We ran ωB97M-V/SMD//B3LYP-D4 on the aqueous cleavage of the Ge-Ge bond of GeH2F-GeH3 (a cluster model of germanium) by HF2⁻ (3 further explicit waters, etchant at 1 mol/L, associative path) (remark: this method missed its lab check; ωB97M-V's barriers for Ge and SiGe are far above those from measured etch rates) and found that its contribution of the gas-phase electronic energy to Δ‡G at T = 25 °C is 20.6 kJ mol⁻¹, its continuum solvation contribution to the Gibbs energy of activation at 25 °C is 58.3 kJ mol⁻¹, its ΔZPE term of the free-energy barrier ΔG‡ at 25 °C is 0.1 kJ mol⁻¹, its thermal enthalpy term in the activation free energy at 25 °C is 1.0 kJ mol⁻¹ and its −TΔ‡S (25 °C) is 50.2 kJ mol⁻¹.
When F⁻-induced Si–H bond scission in the SiGe model cluster Si(GeH3)(OH)2–H in water (3 additional explicit water molecules, 1 M etchant, associative mechanism) is calculated with ωB97M-V/SMD//B3LYP-D4 (remark: this method missed its lab check), the contribution of the gas-phase electronic energy to Δ‡G at T = 25 °C is -57.1 kJ mol⁻¹, the continuum solvation contribution to the Gibbs energy of activation at 25 °C is 72.1 kJ mol⁻¹, the ΔZPE term of the free-energy barrier ΔG‡ at 25 °C is -3.4 kJ mol⁻¹, the thermal enthalpy term in the activation free energy at 25 °C is -3.6 kJ mol⁻¹ and the −TΔ‡S (25 °C) is 61.1 kJ mol⁻¹.
When the aqueous cleavage of the Si-O bond of SiH(OSiH3)2-OSiH3 (a cluster model of hydrogen silsesquioxane) by acid hydrolysis with H3O⁺ (3 additional explicit water molecules, 1 M etchant, associative mechanism) is calculated with ωB97M-V/SMD//B3LYP-D4 (remark: this method missed its lab check; probably too high, as the hydronium must stay beside the bond), the contribution of the gas-phase electronic energy to Δ‡G at T = 25 °C is -9.6 kJ mol⁻¹, the continuum solvation contribution to the Gibbs energy of activation at 25 °C is 29.4 kJ mol⁻¹, the ΔZPE term of the free-energy barrier ΔG‡ at 25 °C is 6.5 kJ mol⁻¹, the thermal enthalpy term in the activation free energy at 25 °C is -5.1 kJ mol⁻¹ and the −TΔ‡S (25 °C) is 68.7 kJ mol⁻¹.
When hydrolysis of the Si–O bond in the SiO2 cluster model Si(OSiH3)3-OH by H2O in aqueous solution (+3 explicit H2O, pure H2O, associative) is calculated with ωB97M-V/SMD//B3LYP-D4 (remark: this method missed its lab check), the contribution of the gas-phase electronic energy to Δ‡G at T = 25 °C is 6.2 kJ mol⁻¹, the continuum solvation contribution to the Gibbs energy of activation at 25 °C is 7.6 kJ mol⁻¹, the ΔZPE term of the free-energy barrier ΔG‡ at 25 °C is 14.4 kJ mol⁻¹, the thermal enthalpy term in the activation free energy at 25 °C is -6.7 kJ mol⁻¹ and the −TΔ‡S (25 °C) is 60.2 kJ mol⁻¹.
When hydrolysis of the Ga–As bond in the GaAs cluster model Ga(OH)2(H2O)-AsH2 by H2O in aqueous solution (microsolvated by 6 additional waters, hydrolysis in pure water) is calculated with ωB97M-V/SMD//B3LYP-D4 (remark: this method missed its lab check; the metal has fewer neighbors than in many solids, so may react far more easily than its film; the metal may hold too few waters; ωB97M-V's barriers on metals are below measured ones), the contribution of the gas-phase electronic energy to Δ‡G at T = 25 °C is 116.9 kJ mol⁻¹, the continuum solvation contribution to the Gibbs energy of activation at 25 °C is -25.3 kJ mol⁻¹, the ΔZPE term of the free-energy barrier ΔG‡ at 25 °C is -14.9 kJ mol⁻¹, the thermal enthalpy term in the activation free energy at 25 °C is -0.7 kJ mol⁻¹ and the −TΔ‡S (25 °C) is 2.5 kJ mol⁻¹.
When the aqueous cleavage of the Si-O bond of C6H18O3Si3 (SMILES C[Si]1(C)O[Si](C)(C)[O:2][Si:1](C)(C)O1, between its mapped atoms) by acid hydrolysis with H3O⁺ (3 additional explicit water molecules, 1 M etchant, associative mechanism) is calculated with ωB97M-V/SMD//B3LYP-D4 (remark: this method missed its lab check; probably too high, as the hydronium must stay beside the bond), the contribution of the gas-phase electronic energy to Δ‡G at T = 25 °C is -18.4 kJ mol⁻¹, the continuum solvation contribution to the Gibbs energy of activation at 25 °C is 45.5 kJ mol⁻¹, the ΔZPE term of the free-energy barrier ΔG‡ at 25 °C is 7.8 kJ mol⁻¹, the thermal enthalpy term in the activation free energy at 25 °C is 0.1 kJ mol⁻¹ and the −TΔ‡S (25 °C) is 55.7 kJ mol⁻¹.
We ran ωB97M-V/SMD//B3LYP-D4 on the aqueous cleavage of the Si-N bond of Si(OH)2-NH in the ring Si(OH)2NH(SiH2NH)3 (a cluster model of silicon nitride) by F⁻ (3 additional explicit water molecules, 1 M etchant, associative mechanism) (remark: this method missed its lab check; ωB97M-V's Si-N barriers are far below those from measured etch rates) and found that its contribution of the gas-phase electronic energy to Δ‡G at T = 25 °C is -81.0 kJ mol⁻¹, its continuum solvation contribution to the Gibbs energy of activation at 25 °C is 77.6 kJ mol⁻¹, its ΔZPE term of the free-energy barrier ΔG‡ at 25 °C is 11.9 kJ mol⁻¹, its thermal enthalpy term in the activation free energy at 25 °C is -8.4 kJ mol⁻¹ and its −TΔ‡S (25 °C) is 75.1 kJ mol⁻¹.
When the aqueous scission of the silicon–oxygen bond in Si(OH)F2-OSiH3 (a molecular model for SiO2) by HF in the presence of H3O⁺ (microsolvated by 3 additional H2O, c(preassociated etchant) = 1 mol/L, associative path) is calculated with ωB97M-V/SMD//B3LYP-D4 (remark: this method missed its lab check), the contribution of the gas-phase electronic energy to Δ‡G at T = 25 °C is -9.0 kJ mol⁻¹, the continuum solvation contribution to the Gibbs energy of activation at 25 °C is -15.6 kJ mol⁻¹, the ΔZPE term of the free-energy barrier ΔG‡ at 25 °C is 14.3 kJ mol⁻¹, the thermal enthalpy term in the activation free energy at 25 °C is -1.6 kJ mol⁻¹ and the −TΔ‡S (25 °C) is 57.7 kJ mol⁻¹.
When Ge–Ge bond scission in the Ge model cluster GeHF2–GeH3 by F⁻(aq) (3 additional explicit water molecules, 1 M etchant, associative mechanism) is calculated with ωB97M-V/SMD//B3LYP-D4 (remark: this method missed its lab check; B3LYP-D4 and ωB97M-V disagree, so the saddle may be misplaced; ωB97M-V's barriers for Ge and SiGe are far above those from measured etch rates), the contribution of the gas-phase electronic energy to Δ‡G at T = 25 °C is 21.9 kJ mol⁻¹, the continuum solvation contribution to the Gibbs energy of activation at 25 °C is 40.6 kJ mol⁻¹, the ΔZPE term of the free-energy barrier ΔG‡ at 25 °C is 6.0 kJ mol⁻¹, the thermal enthalpy term in the activation free energy at 25 °C is -1.8 kJ mol⁻¹ and the −TΔ‡S (25 °C) is 58.9 kJ mol⁻¹.
When the aqueous cleavage of the Ti-O bond of Ti(OH)3-OTi(OH)3 (a cluster model of TiO2) by NH2OH (by its O) (3 further explicit waters, etchant at 1 mol/L, direct path with no adduct) is calculated with ωB97M-V/SMD//B3LYP-D4 (remark: this method missed its lab check; rough, as its top isn't a saddle; a lower path may exist; the metal has fewer neighbors than in many solids, so may react far more easily than its film; the metal may hold too few waters; ωB97M-V's barriers on metals are below measured ones; forms with a further bridge, which can be much lower, were left out), the contribution of the gas-phase electronic energy to Δ‡G at T = 25 °C is 48.3 kJ mol⁻¹, the continuum solvation contribution to the Gibbs energy of activation at 25 °C is -10.0 kJ mol⁻¹, the ΔZPE term of the free-energy barrier ΔG‡ at 25 °C is 1.8 kJ mol⁻¹, the thermal enthalpy term in the activation free energy at 25 °C is -2.5 kJ mol⁻¹ and the −TΔ‡S (25 °C) is 4.3 kJ mol⁻¹.
We ran ωB97M-V/SMD//B3LYP-D4 on the aqueous cleavage of the Sb-O bond of Sb(OH)2-OSb(OH)2 (a cluster model of the native oxide of a III-V compound of Sb) by HF (3 additional explicit water molecules, 1 M etchant, associative mechanism) (remark: this method missed its lab check) and found that its contribution of the gas-phase electronic energy to Δ‡G at T = 25 °C is 21.5 kJ mol⁻¹, its continuum solvation contribution to the Gibbs energy of activation at 25 °C is 29.7 kJ mol⁻¹, its ΔZPE term of the free-energy barrier ΔG‡ at 25 °C is -10.0 kJ mol⁻¹, its thermal enthalpy term in the activation free energy at 25 °C is -5.8 kJ mol⁻¹ and its −TΔ‡S (25 °C) is 11.5 kJ mol⁻¹.
We ran ωB97M-V/SMD//B3LYP-D4 on the aqueous cleavage of the Si-C bond of Si(OH)2F-CH2SiH3 (a cluster model of SiC or SiCO) by HF (3 further explicit waters, etchant at 1 mol/L, direct path with no adduct) (remark: this method missed its lab check) and found that its contribution of the gas-phase electronic energy to Δ‡G at T = 25 °C is 121.9 kJ mol⁻¹, its continuum solvation contribution to the Gibbs energy of activation at 25 °C is -23.8 kJ mol⁻¹, its ΔZPE term of the free-energy barrier ΔG‡ at 25 °C is 3.2 kJ mol⁻¹, its thermal enthalpy term in the activation free energy at 25 °C is 0.3 kJ mol⁻¹ and its −TΔ‡S (25 °C) is 51.0 kJ mol⁻¹.
When the attack of two HF molecules in water that cleaves the Si–O bond of SiF3-OSi(OH)3 (a molecular model of SiO2) (microsolvated by 3 additional H2O, c(preassociated etchant) = 1 mol/L, associative path) is calculated with ωB97M-V/SMD//B3LYP-D4 (remark: this method missed its lab check), the contribution of the gas-phase electronic energy to Δ‡G at T = 25 °C is -18.7 kJ mol⁻¹, the continuum solvation contribution to the Gibbs energy of activation at 25 °C is -17.1 kJ mol⁻¹, the ΔZPE term of the free-energy barrier ΔG‡ at 25 °C is 12.9 kJ mol⁻¹, the thermal enthalpy term in the activation free energy at 25 °C is -5.1 kJ mol⁻¹ and the −TΔ‡S (25 °C) is 67.1 kJ mol⁻¹.
When aqueous-phase scission by H3PO4 of the Al–O linkage in the [Al(OH)3–OSi(OH)3]⁻ cluster representing a silicate of aluminum (extra explicit waters: 3, etchant: 1 M, path: new group binds to the metal first) is calculated with ωB97M-V/SMD//B3LYP-D4 (remark: this method missed its lab check; the metal has fewer neighbors than in many solids, so may react far more easily than its film; the metal may hold too few waters; ωB97M-V's barriers on metals are below measured ones; forms with a further bridge, which can be much lower, were left out), the contribution of the gas-phase electronic energy to Δ‡G at T = 25 °C is 82.2 kJ mol⁻¹, the continuum solvation contribution to the Gibbs energy of activation at 25 °C is -49.9 kJ mol⁻¹, the ΔZPE term of the free-energy barrier ΔG‡ at 25 °C is 2.6 kJ mol⁻¹, the thermal enthalpy term in the activation free energy at 25 °C is -7.6 kJ mol⁻¹ and the −TΔ‡S (25 °C) is 16.8 kJ mol⁻¹.
When the cleavage of the Si–H bond in the Si(SiH3)F2–H cluster model of silicon by F⁻ in aqueous solution (3 additional explicit water molecules, 1 M etchant, associative mechanism) is calculated with ωB97M-V/SMD//B3LYP-D4 (remark: this method missed its lab check), the contribution of the gas-phase electronic energy to Δ‡G at T = 25 °C is 134.6 kJ mol⁻¹, the continuum solvation contribution to the Gibbs energy of activation at 25 °C is -45.4 kJ mol⁻¹, the ΔZPE term of the free-energy barrier ΔG‡ at 25 °C is -1.2 kJ mol⁻¹, the thermal enthalpy term in the activation free energy at 25 °C is -4.4 kJ mol⁻¹ and the −TΔ‡S (25 °C) is 9.1 kJ mol⁻¹.
We ran ωB97M-V/SMD//B3LYP-D4 on the aqueous oxidation of the Si-Sb bond of SiH2(OH)-SbH2 (a cluster model of antimony-doped silicon) by HO2⁻ (multistep oxidation in 1 M etchant with 3 extra explicit solvent waters) (remark: this method missed its lab check) and found that its contribution of the gas-phase electronic energy to Δ‡G at T = 25 °C is 16.7 kJ mol⁻¹, its continuum solvation contribution to the Gibbs energy of activation at 25 °C is 10.2 kJ mol⁻¹, its ΔZPE term of the free-energy barrier ΔG‡ at 25 °C is 0.8 kJ mol⁻¹, its thermal enthalpy term in the activation free energy at 25 °C is -2.8 kJ mol⁻¹ and its −TΔ‡S (25 °C) is 7.5 kJ mol⁻¹.
We ran ωB97M-V/SMD//B3LYP-D4 on OH⁻-induced Si–C bond scission in SiF3–CH3 (low-k OSG cluster model) in aqueous solution (no further explicit waters, etchant at 1 mol/L, associative path) (remark: this method missed its lab check; with so few waters the separated reactants lie too high, so the etchant seems too reactive) and found that its contribution of the gas-phase electronic energy to Δ‡G at T = 25 °C is 144.4 kJ mol⁻¹, its continuum solvation contribution to the Gibbs energy of activation at 25 °C is 22.4 kJ mol⁻¹, its ΔZPE term of the free-energy barrier ΔG‡ at 25 °C is -14.4 kJ mol⁻¹, its thermal enthalpy term in the activation free energy at 25 °C is -0.4 kJ mol⁻¹ and its −TΔ‡S (25 °C) is 0.3 kJ mol⁻¹.
We ran ωB97M-V/SMD//B3LYP-D4 on the aqueous cleavage of the Hf-N bond of Hf(NH2)3-NHHf(NH2)3 (a cluster model of a nitrogen-rich nitride of Hf) by H2O2 (keeping its O-O bond) (extra explicit waters: 3, etchant: 1 M, path: new group binds to the metal first) (remark: this method missed its lab check; rough, as its top isn't a saddle; the metal has fewer neighbors than in many solids, so may react far more easily than its film; the metal may hold too few waters; ωB97M-V's barriers on metals are below measured ones; forms with a further bridge, which can be much lower, were left out) and found that its contribution of the gas-phase electronic energy to Δ‡G at T = 25 °C is 71.4 kJ mol⁻¹, its continuum solvation contribution to the Gibbs energy of activation at 25 °C is -22.0 kJ mol⁻¹, its ΔZPE term of the free-energy barrier ΔG‡ at 25 °C is 1.6 kJ mol⁻¹, its thermal enthalpy term in the activation free energy at 25 °C is -0.4 kJ mol⁻¹ and its −TΔ‡S (25 °C) is -0.8 kJ mol⁻¹.
When the Si-O bond-breaking step in wet etching of borosilicate glass (cluster model Si(OH)3-OB(OH)3⁻) by aqueous OH⁻ (3 additional explicit water molecules, 1 M etchant, associative mechanism) is calculated with ωB97M-V/SMD//B3LYP-D4 (remark: this method missed its lab check; continuum solvation is poor at so high a charge), the contribution of the gas-phase electronic energy to Δ‡G at T = 25 °C is 50.1 kJ mol⁻¹, the continuum solvation contribution to the Gibbs energy of activation at 25 °C is -3.2 kJ mol⁻¹, the ΔZPE term of the free-energy barrier ΔG‡ at 25 °C is 3.9 kJ mol⁻¹, the thermal enthalpy term in the activation free energy at 25 °C is -6.0 kJ mol⁻¹ and the −TΔ‡S (25 °C) is 15.1 kJ mol⁻¹.
We ran ωB97M-V/SMD//B3LYP-D4 on the O–O-preserving pathway for Nb–N cleavage by H2O2(aq) in a NbO(OH)2-NHNbO(OH)2 cluster representing the oxidized surface of niobium nitride (extra explicit waters: 3, etchant: 1 M, path: new group binds to the metal first) (remark: this method missed its lab check; rough, as its top isn't a saddle; the metal has fewer neighbors than in many solids, so may react far more easily than its film; the metal may hold too few waters; ωB97M-V's barriers on metals are below measured ones; forms with a further bridge, which can be much lower, were left out) and found that its contribution of the gas-phase electronic energy to Δ‡G at T = 25 °C is 7.1 kJ mol⁻¹, its continuum solvation contribution to the Gibbs energy of activation at 25 °C is 51.4 kJ mol⁻¹, its ΔZPE term of the free-energy barrier ΔG‡ at 25 °C is -11.6 kJ mol⁻¹, its thermal enthalpy term in the activation free energy at 25 °C is 4.4 kJ mol⁻¹ and its −TΔ‡S (25 °C) is -11.8 kJ mol⁻¹.
When the aqueous cleavage of the Ga-P bond of Ga(OH)2(H2O)-PH2 (a cluster model of GaP) by acid hydrolysis with H3O⁺ (6 further explicit waters, etchant at 1 mol/L, hydrolysis) is calculated with ωB97M-V/SMD//B3LYP-D4 (remark: this method missed its lab check; the metal has fewer neighbors than in many solids, so may react far more easily than its film; the metal may hold too few waters; ωB97M-V's barriers on metals are below measured ones), the contribution of the gas-phase electronic energy to Δ‡G at T = 25 °C is 93.4 kJ mol⁻¹, the continuum solvation contribution to the Gibbs energy of activation at 25 °C is -11.1 kJ mol⁻¹, the ΔZPE term of the free-energy barrier ΔG‡ at 25 °C is -12.5 kJ mol⁻¹, the thermal enthalpy term in the activation free energy at 25 °C is -2.3 kJ mol⁻¹ and the −TΔ‡S (25 °C) is 4.3 kJ mol⁻¹.
We ran ωB97M-V/SMD//B3LYP-D4 on the aqueous cleavage of the Sn-O bond of Sn(OH)3-OIn(OH)2(H2O) (a cluster model of an oxide of In, Ga, Zn or Sn, such as IGZO or ITO) by HF2⁻ (extra explicit waters: 3, etchant: 1 M, path: new group binds to the metal first) (remark: this method missed its lab check; the metal has fewer neighbors than in many solids, so may react far more easily than its film; the metal may hold too few waters; ωB97M-V's barriers on metals are below measured ones; forms with a further bridge, which can be much lower, were left out) and found that its contribution of the gas-phase electronic energy to Δ‡G at T = 25 °C is 27.6 kJ mol⁻¹, its continuum solvation contribution to the Gibbs energy of activation at 25 °C is 25.1 kJ mol⁻¹, its ΔZPE term of the free-energy barrier ΔG‡ at 25 °C is 0.3 kJ mol⁻¹, its thermal enthalpy term in the activation free energy at 25 °C is -0.9 kJ mol⁻¹ and its −TΔ‡S (25 °C) is 2.1 kJ mol⁻¹.
We ran ωB97M-V/SMD//B3LYP-D4 on the aqueous-phase reaction of HF with Si(SiH3)2(OH)-SiH3 (Si cluster model) that breaks the Si-Si bond (4 additional explicit water molecules, 1 M etchant, associative mechanism) (remark: this method missed its lab check) and found that its contribution of the gas-phase electronic energy to Δ‡G at T = 25 °C is 56.9 kJ mol⁻¹, its continuum solvation contribution to the Gibbs energy of activation at 25 °C is -33.3 kJ mol⁻¹, its ΔZPE term of the free-energy barrier ΔG‡ at 25 °C is 8.8 kJ mol⁻¹, its thermal enthalpy term in the activation free energy at 25 °C is -2.1 kJ mol⁻¹ and its −TΔ‡S (25 °C) is 59.9 kJ mol⁻¹.
We ran ωB97M-V/SMD//B3LYP-D4 on the aqueous cleavage of the Si-O bond of Si(OH)3-OGa(OH)2(H2O) (a cluster model of a silicate of Ga) by HF with H3O⁺ (3 further explicit waters, etchant at 1 mol/L, its parts already together, associative path) (remark: this method missed its lab check; the metal has fewer neighbors than in many solids, so may react far more easily than its film; the metal may hold too few waters; forms with a further bridge, which can be much lower, were left out) and found that its contribution of the gas-phase electronic energy to Δ‡G at T = 25 °C is 49.7 kJ mol⁻¹, its continuum solvation contribution to the Gibbs energy of activation at 25 °C is -10.8 kJ mol⁻¹, its ΔZPE term of the free-energy barrier ΔG‡ at 25 °C is 6.3 kJ mol⁻¹, its thermal enthalpy term in the activation free energy at 25 °C is -5.2 kJ mol⁻¹ and its −TΔ‡S (25 °C) is 12.0 kJ mol⁻¹.